DFT results

Task: estimate the HSE06 + SOC result for the interface of InGaAs (In content 31.25%) with AlPSb (Sb content 43.75%), (001) orientation, at the in-plane lattice constant of GaAs.
Answer: electron barrier from the first layer into the second 0.257 eV, hole barrier from the first layer into the second 0.098 eV, theoretical first layer's gap 0.878 eV and theoretical second layer's gap 1.234 eV

Q: What does a dielectric-dependent hybrid + SOC give for β-Al0.75In0.5Ga0.75O3/β-Ga2O3 on β-Al0.75In0.5Ga0.75O3(010) (remark: this method failed a lab check: barrier for holes)?
A: The hole barrier from the first layer into the second is -0.021 eV.

Task: estimate the r2SCAN+rVV10 result for tetragonal Sr$_2$TiO$_4$(110) with an orthorhombic Cu$_3$Sn(001) overlayer.
Answer: shortest distance across 2.00 Å and interface dipole 1.02 eV

Q: What does HSE06 give for the Al$_{0.5}$Ga$_{0.5}$As/GaAs(001) heterostructure with an interfacial As atom replaced by Te (1.56×10¹⁴ per cm²)?
A: The segregation energy (from the interior of GaAs) is 0.01 eV, the segregation energy (from the interior of Al0.5Ga0.5As) is 0.01 eV and the partition energy (inside Al0.5Ga0.5As less inside GaAs) is 0.00 eV.

Q: What does HSE06 + SOC give for the interface of Al$_{0.9375}$Ga$_{0.0625}$As$_{0.5}$P$_{0.5}$ with AlGaP (Al content 6.25%), (001) orientation, at the in-plane lattice constant of GaP?
A: The electron barrier from the first layer into the second is 0.494 eV, the hole barrier from the first layer into the second is -0.119 eV, the theoretical first layer's gap is 1.850 eV and the theoretical second layer's gap is 2.225 eV.

Q: What does HSE06 + SOC give for Cd0.25Mg0.75Se/AlP0.125Sb0.875 on GaSb(110) (remark: this method failed a lab check: barrier for electrons)?
A: The electron barrier from the first layer into the second is 0.701 eV.

Task: estimate the r2SCAN+rVV10 with HSE06 band edges result for the monoclinic HfZrO$_4$(001) [ferroelectric hafnia (100)]/monoclinic BiVO$_4$(010) heterojunction.
Answer: valence offset (film less substrate) -0.91 eV and conduction offset (film less substrate) 1.67 eV

Q: What does HSE06 + SOC give for the interface of InGaAs (In content 18.75%) with InGaAs (In content 37.5%), (001) orientation, at the in-plane lattice constant of InP?
A: The electron barrier from the first layer into the second is -0.081 eV, the hole barrier from the first layer into the second is 0.057 eV, the theoretical first layer's gap is 0.626 eV and the theoretical second layer's gap is 0.602 eV.